We ran PBEsol on HSE06 geometries on magnesium-site platinum (Pt_Mg) in rock-salt magnesium monoxide (charge -1, spin 1/2, about D4h symmetry) and found that its total spin population on the Mg atoms is 0.01 electrons, its total spin population on the O atoms is 0.30 electrons and its total spin population on the Pt atoms is 0.69 electrons.